wurtzite AlN (P63mc), Li on Al's site next to Ti on Al's site, charge +1, spin 1, about C1 symmetry, nucleus: Al with 4 N at 1.86 to 1.89 Å, 1.89 Å from the atom with the most spin
functional: DFT-HSE06
remark: the ground state is unsure; the sign means little, as η is near 1
²⁷Al CQ: -3.94 MHz
asymmetry parameter of the electric-field-gradient (EFG) tensor: 0.96

α-Al2O3 (R-3c), interstitial Ta, charge +2, spin 1/2, about Ci symmetry, nucleus: Al with 6 O at 1.80 to 2.01 Å, 2.9 Å from the atom with the most spin, mean of 2 alike
functional: PBEsol on HSE06 geometries
remark: this charge is never the stable one; the sign means little, as η is near 1
²⁷Al CQ: -3.20 MHz